DFT results

* Pbcn Mo2C(010) on F-43m GaN(110): r²SCAN+rVV10 (remark: this method failed a lab check: work of separation) work of separation 2.94 J/m²
* RbNdS2(10-14) (R-3m) with a gallium antimonide (110) (F-43m) overlayer: r²SCAN+rVV10 work of separation 0.40 J/m², shortest distance across 2.40 Å, interface dipole 1.10 eV
* barium hexafluorostannate (11-20) (R-3) with a molybdenum ditelluride (001) (P21/m) overlayer: r²SCAN+rVV10 (remark: this method failed a lab check: work of separation) work of separation 0.23 J/m²
* Fd-3m Si(110) on F-43m YNiBi(110): r²SCAN+rVV10 work of separation 2.05 J/m², shortest distance across 2.30 Å, interface dipole 1.60 eV
* scandium niobate (11-1) (P2/c) with a Ba2ZnAs2(010) (Ibam) overlayer: r²SCAN+rVV10 work of separation 0.74 J/m², shortest distance across 2.62 Å, interface dipole -1.54 eV
* manganese arsenide (10-10) (P63/mmc) with an iridium oxide (100) (P42/mnm) overlayer: r²SCAN+rVV10 work of separation 2.26 J/m², shortest distance across 1.83 Å, contact potential 1.35 eV
* ScPdSb(100) (F-43m) with a BaNb7O9(001) (P4/mmm) overlayer: r²SCAN+rVV10 (remark: this method failed a lab check: work of separation) work of separation 0.95 J/m²
* R-3c Ga2O3(10-11) on Fm-3m HoN(100): r²SCAN+rVV10 work of separation 1.84 J/m², shortest distance across 1.97 Å, interface dipole 2.63 eV
* Y3TaO7(110) (C2221) with a CaAgAs(10-10) (P-62m) overlayer: r²SCAN+rVV10 work of separation 1.49 J/m², shortest distance across 2.15 Å, interface dipole 0.27 eV
* P-6m2 MoP(10-11) on P-4m2 CdZnTe2(100) [zincblende (110)]: r²SCAN+rVV10 (remark: this method failed a lab check: work of separation) work of separation 1.57 J/m²
* Ag(001) on ZrN(001) (rock salt structure): r²SCAN+rVV10 work of separation 1.67 J/m², work of adhesion (at most twice the metal's surface energy) 1.67 J/m², contact angle 73 degrees, spacing 2.68 Å
* Sr2ZnN2(001) (I4/mmm) with a strontium titanate (100) (Pm-3m) overlayer: r²SCAN+rVV10 work of separation 3.28 J/m², shortest distance across 2.05 Å, interface dipole 3.80 eV
* gadolinium tantalate (010) (P2/c) with a TiRu(110) (Pm-3m) overlayer: r²SCAN+rVV10 (remark: this method failed a lab check: work of separation) work of separation 1.82 J/m²
* iridium oxide (110) (P42/mnm) with an Ag3Sn(001) (Pmmn) overlayer: r²SCAN+rVV10 work of separation 1.87 J/m², shortest distance across 2.19 Å, contact potential -1.65 eV
* lutetium oxide (100) (Ia-3) with a palladium(100) (Fm-3m) overlayer: r²SCAN+rVV10 (remark: this method failed a lab check: work of separation) work of separation 1.55 J/m²
* aluminum antimonide (110) (F-43m) with a hafnium silicate (100) (I41/amd) overlayer: r²SCAN+rVV10 work of separation 1.23 J/m², shortest distance across 1.83 Å, interface dipole -0.77 eV
* SrAs(10-10) (P-62m) with a TiAlN2(001) (P4/mmm) [rock salt (100)] overlayer: r²SCAN+rVV10 (remark: this method failed a lab check: work of separation) work of separation 1.13 J/m²
* palladium(111) on beryllium aluminate (100): r²SCAN+rVV10 (remark: this method failed a lab check: a work of adhesion's change between two substrates) work of separation 1.60 J/m², work of adhesion (at most twice the metal's surface energy) 1.60 J/m², contact angle 99 degrees
* thorium mononitride (111) (Fm-3m) with a platinum diselenide (0001) (P-3m1) overlayer: r²SCAN+rVV10 work of separation 2.95 J/m², shortest distance across 3.02 Å, contact potential 1.24 eV
* magnesium germanium phosphide (100) (I-42d) with a tantalum(V) nitride (110) (Cmcm) overlayer: r²SCAN+rVV10 work of separation 1.18 J/m², shortest distance across 1.70 Å, interface dipole -1.21 eV
* lanthanum oxysulfide (0001) (P-3m1) with a FeAl6(111) (Cmcm) overlayer: r²SCAN+rVV10 (remark: this method failed a lab check: work of separation) work of separation 1.23 J/m²
* zinc(0001) on zinc blende-structured boron nitride (110): r²SCAN+rVV10 (remark: this method failed its lab check) work of separation 0.45 J/m², work of adhesion (at most twice the metal's surface energy) 0.45 J/m², contact angle 102 degrees
* Pnma Pd3B(010) on R-3m Bi3Se4(0001): r²SCAN+rVV10 work of separation 1.74 J/m², shortest distance across 2.51 Å, contact potential -0.29 eV
* iron diselenide (001) (Pnnm) with a BaTiSi3O9(11-20) (P-6c2) overlayer: r²SCAN+rVV10 work of separation 0.53 J/m², shortest distance across 1.93 Å, interface dipole 1.71 eV
* Ia-3 Mg3P2(100) on P4/nmm SnO(001): r²SCAN+rVV10 work of separation 0.38 J/m², shortest distance across 1.95 Å, interface dipole 0.41 eV
* yttrium platinum antimonide (110) (F-43m) with a calcium zirconate (001) (Pnma) overlayer: r²SCAN+rVV10 work of separation 1.11 J/m², shortest distance across 2.13 Å, interface dipole -0.68 eV
* Ga(010) on Mo-ended MoB2(0001) (rhombohedral MoB2 structure): r²SCAN+rVV10 work of separation 3.54 J/m², work of adhesion (at most twice the metal's surface energy) 2.64 J/m², contact angle 0 degrees, spacing 2.08 Å
* holmium(0001) (P63/mmc) with a nickel arsenide (10-10) (P63/mmc) overlayer: r²SCAN+rVV10 work of separation 3.47 J/m², shortest distance across 2.67 Å, contact potential 1.73 eV
* F-43m GaN(111)A on F-43m BP(111)B, fit 3: r²SCAN+rVV10 work of separation 4.56 J/m², shortest distance across 1.73 Å, interface dipole -0.54 eV
* C2/c Nb2O5(111) on Fm-3m CaTe(100): r²SCAN+rVV10 work of separation 0.58 J/m², shortest distance across 2.27 Å, interface dipole -0.04 eV
* R-3m LiPb(11-20) on Pm-3n W(110): r²SCAN+rVV10 work of separation 2.51 J/m², shortest distance across 2.87 Å, contact potential -0.88 eV
* F-43m ZnS(110) on R-3m Bi2Te2Se(0001): r²SCAN+rVV10 work of separation 0.25 J/m², shortest distance across 3.30 Å, interface dipole 0.30 eV